{"formula": "monoclinic HfO2", "sg": "P21/c", "case": "Nb on Hf's site next to Si on Hf's site, net spin 1 μB at charge 0 and 2 μB at charge -1, in a metastable form at charge -1", "xc": "DD-r²SCAN + one-dimensional multiphonon theory with HSE06 coupling", "remark": "from an extrapolated curve; such values missed their lab check badly, and real capture can be far faster", "direct multiphonon capture cross-section at 300 K (electron capture at charge 0) [cm²]": 5.2e-15}